Simulation summary

clean (111) facet of Cu, reaction C4H11O3Si* + H2 → Si(nBu)(OH)3 + H* at a full inhibitor layer of butyltrihydroxysilane (bound by Si(nBu)(OH)3 → SiC4H11O3* + ½ H2; 5.4 per nm²), 10 Pa gas pressure, 1.48 nm² cell | transition-state theory on r2SCAN+rVV10 (remark: this method missed its lab check on layers' densities and losses; may be too slow, as its settled product isn't used; other bonds change too; the reference surface relaxed to a lower form) | Arrhenius activation energy of desorption of the gaseous product (250 °C): 1.46 eV | log10 of the prefactor of desorption of the gaseous product in s⁻¹ (250 °C): 22.1 | log10 of the rate constant of desorption of the gaseous product in s⁻¹ (250 °C): 8.0
α-cristobalite SiO2(101) with 4.9 Q³ silanols per nm², reaction O-H* + HfCp(NMe2)3 → O-Hf(NMe2)3* + CpH (with further changes of bonds; HfCp(NMe2)3 = (cyclopentadienyl)tris(dimethylamido)hafnium), slab cell with a surface area of 1.63 nm² | optB88-vdW//r2SCAN+rVV10 (remark: not checked against measurements; other bonds change too; the gaseous product is hardly bound there) | reaction energy (from the separated reactants to the adsorbed products): -1.86 eV
disordered RuO2 layer on Ru(0001), with 3.8 OH per nm² (a model of ruthenium's native oxide), H2 adsorbed on a full inhibitor layer of acetic acid (bound by AcOH + OH* → C2H3O2* + H2O; 3.8 per nm²), slab cell with a surface area of 1.57 nm² | rev-vdW-DF2//r2SCAN+rVV10 (remark: r2SCAN+rVV10 missed its lab check on layers' densities and losses; its electronic state is in doubt; one patch of a glass that a learned potential made) | molecular adsorption energy (negative if bound): -0.13 eV
bare Mo(110), reaction Ta(NtBu)(NMe2)3 → Ta(NtBu)(NMe2)2* + NMe2* (Ta(NtBu)(NMe2)3 = (tert-butylimido)tris(dimethylamido)tantalum) at a full inhibitor layer of butanethiol (bound by BuSH → C4H9S* + ½ H2; 5.9 per nm²), 1.54 nm² cell, gas at 10 Pa | transition-state theory on optB88-vdW//r2SCAN+rVV10 (remark: not checked against measurements; from a constrained structure, not a true saddle; with estimated vibrations) | log10 of the rate constant of the reaction from the adsorbed state in s⁻¹ (250 °C): -69.4
amorphous HfO2 with 6.7 OH/nm², reaction MoCl5 → MoCl4* + Cl* at a full inhibitor layer of bis(dimethylamino)dimethylsilane (bound by SiMe2(NMe2)2 + H* → SiC4H12N* + C2H7N; 1.7 per nm²), less one molecule per cell,, 10 Pa gas pressure, 1.19 nm² cell | transition-state theory on r2SCAN+rVV10 (remark: not checked against measurements; from a constrained structure, not a true saddle; in the adsorbed product the ligand only bridges to the surface; its electronic state is in doubt; no saddle was found; one patch of a glass that a learned potential made; the product can fall back, so it assumes a further step that takes 1 s; with estimated vibrations) | log10 of the net rate per site in s⁻¹, ignoring competing reactions (250 °C): 4.1 | log10 of the net rate per site in s⁻¹, ignoring competing reactions (400 °C): 2.4 | log10 of the net rate per site in s⁻¹, ignoring competing reactions (550 °C): -0.5
OH/NH-covered β-Si3N4(0001), with 6.0 OH nm⁻² and 6.0 NH nm⁻², bis(ethylbenzene)molybdenum adsorbed, 10 Pa gas pressure, 1.50 nm² cell | transition-state theory on r2SCAN+rVV10 (remark: not checked against measurements; the slab has a lower form) | log10 of the equilibrium fractional coverage by the intact molecule, ignoring reactions (250 °C): -6.3
amorphous MoO3 with 4.1 OH per nm² (a model of molybdenum's native oxide), reaction O-H* + MoCl5 → O-MoCl4* + HCl at a full inhibitor layer of bis(dimethylamino)dimethylsilane (bound by SiMe2(NMe2)2 + H* → SiC4H12N* + C2H7N; 2.0 per nm²), 1.46 nm² cell | rev-vdW-DF2//r2SCAN+rVV10 (remark: not checked against measurements; a structure isn't fully relaxed; from a constrained structure, not a true saddle; its electronic state is in doubt; one patch of a glass that a learned potential made) | activation barrier (from the adsorbed state): 0.63 eV
W(110) with a (2×1) overlayer of 0.5 ML O in threefold hollow sites, reaction Ru(tmm)(CO)3 → Ru(tmm)(CO)2* + CO* (Ru(tmm)(CO)3 = tricarbonyl(trimethylenemethane)ruthenium), slab cell with a surface area of 1.13 nm² | RPBE//r2SCAN+rVV10 (remark: r2SCAN+rVV10 missed its lab check on barriers; a lower path may exist; the saddle may be that of another motion) | transition-state energy (relative to the separated reactants): 1.57 eV
clean TiN(100), reaction C4H7O2* → C3H7* + CO2 at a full inhibitor layer of butanoic acid (bound by nPrCOOH → C4H7O2* + ½ H2; 5.6 per nm²), slab cell with a surface area of 1.78 nm² | transition-state theory on r2SCAN+rVV10 (remark: this method missed its lab check on layers' densities and losses; a higher saddle may lie on the way; with estimated vibrations) | Arrhenius activation energy of the forward reaction (250 °C): 3.14 eV | log10 of the prefactor of the forward reaction in s⁻¹ (250 °C): 13.3 | log10 of the rate constant of the forward reaction in s⁻¹ (250 °C): -16.9 | log10 of the reverse rate constant in s⁻¹ (250 °C): 6.0
hydroxylated (0001) face of hexagonal La2O3 at an areal OH density of 10.0 nm⁻², reaction [C6H6N]* + HfCl4 → Cl* + [C6H6N]HfCl3 at a full inhibitor layer of aniline (bound by aniline + OH* → C6H6N* + H2O; 3.3 per nm²), less one molecule per cell,, slab cell with a surface area of 1.20 nm² | ωB97M-V//r2SCAN+rVV10 (remark: not checked against measurements; from a constrained structure, not a true saddle; the constraint may raise the top; the products lie above the transition state; the slab has a lower form; the surface has many forms, and lower ones may exist) | transition-state energy (relative to the separated reactants): -1.44 eV
bare Ru(0001), reaction [C4H10O3P]H* + Hf(NEtMe)4 → [C4H10O3P]Hf(NEtMe)3* + HNEtMe (Hf(NEtMe)4 = tetrakis(ethylmethylamido)hafnium) at a full inhibitor layer of butylphosphonic acid (bound by BuPO3H2 → PC4H10O3* + ½ H2; 5.7 per nm²), less one molecule per cell,, 1.57 nm² cell, gas at 10 Pa | transition-state theory on optB88-vdW//r2SCAN+rVV10 (remark: not checked against measurements; a chelated product may be lower; a product has no bond to the surface, and might desorb; the reference layer relaxed to a lower form; the separated products may be too high; with estimated vibrations) | log10 of the rate constant of desorption of the gaseous product in s⁻¹ (250 °C): 9.3
AlN(0001), with NH2 on three in four of the top Al atoms and NH3 on the rest, carrying the product of Ru(chd)(CO)3 → Ru(chd)(CO)2* + CO, reaction Ru(chd)(CO)2* + H2 → Ru(chd)(CO)2(H2) (which leaves the surface), slab cell with a surface area of 1.00 nm² | r2SCAN+rVV10 (remark: not checked against measurements; the polar slab has an unscreened field; the surface rearranged as it relaxed) | reaction energy (from the separated reactants to the separated products): -0.42 eV
bare Pt(111), reaction MoO2Cl2 → MoO2Cl* + Cl* at a full inhibitor layer of trimethoxy(propyl)silane (bound by Si(nPr)(OMe)3 → SiC6H15O3* + ½ H2; 1.8 per nm²), 1.67 nm² cell, gas at 10 Pa | transition-state theory on r2SCAN+rVV10 (remark: not checked against measurements; from a constrained structure, not a true saddle; the top may be a constrained point on the way into the layer; with estimated vibrations) | Arrhenius activation energy of the reaction from the adsorbed state (400 °C): 0.02 eV | log10 of the prefactor of the reaction from the adsorbed state in s⁻¹ (400 °C): 12.6
disordered RuO2 layer on Ru(0001), with 3.8 OH per nm² (a model of ruthenium's native oxide) versus amorphous SiO2 with 4.1 OH per nm², initial uptake of pentakis(dimethylamido)tantalum with no inhibitor, precursor at 10 Pa | transition-state theory on r2SCAN+rVV10 (no better than guessing on published processes) (remark: this method missed its lab check on sticking probabilities; first steps on ideal surfaces, not a film's selectivity; one patch of a glass that a learned potential made; the slab has a lower form; this approach missed its lab check on selectivity; uptake on oxidised Ru may be too high) | log10 of the uptake rate on oxidised Ru over that on SiO2 (150 °C): 0.0 | log10 of the uptake rate on oxidised Ru over that on SiO2 (250 °C): 0.0 | log10 of the uptake rate on oxidised Ru over that on SiO2 (350 °C): 0.0
Si0.5Ge0.5(100)-(2×1) slab with one H adsorbed on each atom of the surface dimers, reaction Si-H* + MoF6 → Si-MoF5* + HF, 10 Pa gas pressure, 1.22 nm² cell | transition-state theory on optB88-vdW//r2SCAN+rVV10 (remark: r2SCAN+rVV10 missed its lab check on sticking probabilities; a higher saddle may lie on the way; a structure isn't fully relaxed; an electron probably moves on adsorption; one random arrangement of the alloy; with estimated vibrations) | log10 of the rate constant of the reaction from the adsorbed state in s⁻¹ (250 °C): -0.1
clean (0001) facet of Co, MoO2Cl2 adsorbed on a full inhibitor layer of butanal (bound by butanal → C4H7O* + ½ H2; 6.1 per nm²), less one molecule per cell,, slab cell with a surface area of 1.47 nm² | r2SCAN+rVV10 (remark: not checked against measurements; it binds more strongly between the inhibitors; the reference layer relaxed to a lower form) | molecular adsorption energy (negative if bound): -0.44 eV
amorphous WO3 with 4.1 OH per nm² (a model of tungsten's native oxide), H2O adsorbed on a full inhibitor layer of trimethoxy(propyl)silane (bound by Si(nPr)(OMe)3 + H* → SiC5H13O2* + CH4O; 2.0 per nm²), 1.46 nm² cell | transition-state theory on optB88-vdW//r2SCAN+rVV10 (remark: r2SCAN+rVV10 missed its lab check on layers' densities and losses; one patch of a glass that a learned potential made) | Arrhenius activation energy of molecular desorption (250 °C): 0.23 eV | log10 of the rate constant of molecular desorption in s⁻¹ (150 °C): 12.0 | log10 of the rate constant of molecular desorption in s⁻¹ (250 °C): 12.6 | log10 of the rate constant of molecular desorption in s⁻¹ (350 °C): 12.9 | log10 of the rate constant of molecular desorption in s⁻¹ (450 °C): 13.2
wz-CoO(0001) with 5.7 bridging OH nm⁻², as a model of the native oxide on cobalt, reaction HfCl4 → HfCl3* + Cl* at a full inhibitor layer of (dimethylamino)trimethylsilane (bound by SiMe3(NMe2) + H* → SiC3H9* + C2H7N; 2.8 per nm²), 10 Pa gas pressure, 1.40 nm² cell | transition-state theory on HSE06-D3(BJ)//r2SCAN+rVV10 (remark: not checked against measurements; with estimated vibrations) | log10 of the rate constant of the reaction from the adsorbed state in s⁻¹ (250 °C): -1.5
amorphous TiO2 with 4.1 OH/nm², reaction [C5H7O2]* + TiCl4 → Cl* + [C5H7O2]TiCl3* at a full inhibitor layer of acetylacetone (enol) (bound by Hacac + OH* → C5H7O2* + H2O; 2.0 per nm²), less one molecule per cell,, 10 Pa gas pressure, 1.46 nm² cell | transition-state theory on HSE06-D3(BJ)//r2SCAN+rVV10 (remark: not checked against measurements; from a constrained structure, not a true saddle; one patch of a glass that a learned potential made; with estimated vibrations) | log10 of the rate constant of the reaction from the adsorbed state in s⁻¹ (250 °C): 6.1
Si(100)-(2×1), with one OH and one H on each dimer, and every OH on the same side of the row, reaction O-H* + Ru(dmbd)(CO)3 → O-Ru(CO)3(dmbd·H)* (Ru(dmbd)(CO)3 = tricarbonyl(2,3-dimethylbutadiene)ruthenium), 1.18 nm² cell, gas at 10 Pa | transition-state theory on rev-vdW-DF2//r2SCAN+rVV10 (remark: this method missed its lab check on sticking probabilities; the saddle may be that of another motion) | Arrhenius activation energy of the reaction from the adsorbed state (250 °C): 1.32 eV | log10 of the rate constant of the reaction from the adsorbed state in s⁻¹ (250 °C): -0.2 | log10 of the reverse rate constant in s⁻¹ (250 °C): 4.2 | log10 of the forward rate per site in s⁻¹, ignoring the reverse reaction (250 °C): -9.2
amorphous InGaZnO4 with 6.9 OH per nm², reaction Ru(tmm)(CO)3 → Ru(tmm)(CO)2* + CO (Ru(tmm)(CO)3 = tricarbonyl(trimethylenemethane)ruthenium) at a full inhibitor layer of aniline (bound by aniline + OH* → C6H6N* + H2O; 4.3 per nm²), 1.16 nm² cell, gas at 10 Pa | transition-state theory on r2SCAN+rVV10 (remark: not checked against measurements; from a constrained structure, not a true saddle; one patch of a glass that a learned potential made; the slab has a lower form; with estimated vibrations) | log10 of the prefactor of the reaction from the adsorbed state in s⁻¹ (250 °C): 13.1 | log10 of the rate constant of the reaction from the adsorbed state in s⁻¹ (250 °C): -32.1
clean NiAl(110), reaction MoO2Cl2 → MoOCl2* + O* at a full inhibitor layer of butanethiol (bound by BuSH → C4H9S* + ½ H2; 6.5 per nm²), slab cell with a surface area of 0.92 nm² | rev-vdW-DF2//r2SCAN+rVV10 (remark: not checked against measurements; from a constrained structure, not a true saddle; includes a rearrangement of the surface; the inhibitors move aside, over an unknown barrier; the top may be a constrained point on the way into the layer) | transition-state energy (relative to the separated reactants): 1.33 eV | shift of the transition-state energy by the inhibitor (inhibited less uninhibited surface, each at its best site): 2.97 eV